DFT results

formula  space group  method  remark  result  experimental value
Li2AgLuCl6  P312, no. 149  r2SCAN  -  volume 22.3 Å³ per atom  -
KMgZr2F11  Cm, no. 8  r2SCAN  -  calculated band gap 7.16 eV  -
NaAg2AlF6  R-3  r2SCAN  -  formation energy -2.65 eV per atom  -
ilmenite-type NiMnO3  R-3, no. 148  r²SCAN+U fit to orders, Monte Carlo  -  Curie temperature by the fit to orders 244 K  Curie temperature = 164 °C (ilmenite)
CsTe  Pm-3m, no. 221  PBE  -  volume 48.5 Å³ per atom  -
Pt3Au2Ga6Al4  R-3m, no. 166  r2SCAN  -  calculated band gap 0.00 eV  -
Cs2AuP  Cmcm  r2SCAN  -  formation energy -0.58 eV per atom  -
CuPN2  I-42d, no. 122  r2SCAN  -  electronic permittivity by r2SCAN 6.07  -
CoRhGe  Cmcm  r2SCAN  -  magnetic moment 0.00 μB per atom  -
copper(II) pyroarsenate (Cu2As2O7)  C2/c, no. 15  r2SCAN  -  calculated band gap 1.41 eV  -
EuZr4S5  P-6m2  r2SCAN  the magnetic order is undecided  largest atomic moment 6.80 μB; magnetisation 0.44 T; size of the spin polarisation at Fermi level 59 %; lead of parallel spins over the best other order 0.0 meV per magnetic atom  -
NaCoS2  I4/mcm, no. 140  r2SCAN  -  largest atomic moment 2.31 μB; magnetisation 0.00 T; size of the spin polarisation at Fermi level 0.0 %; lead of parallel spins over the best other order -182 meV per magnetic atom  -